Computed values

In₂ScAlO₆ in R3
functional: DFT-PBEsol
density ρ: 5.825 g/cm3
mean distance to the closest neighbouring atom: 1.989 Å
a: 5.295 Å
lattice constant c: 14.01 Å
In–neighbour distance averaged over the 6 closest atoms: 2.189 Å

Cd₂Zn₂SeS₃ in Fmm2
functional: DFT-PBE
density ρ: 4.622 g/cm3
mean distance to the closest neighbouring atom: 2.438 Å
a: 8.071 Å
b: 8.125 Å
lattice constant c: 11.63 Å
S–neighbour distance averaged over the 4 closest atoms: 2.472 Å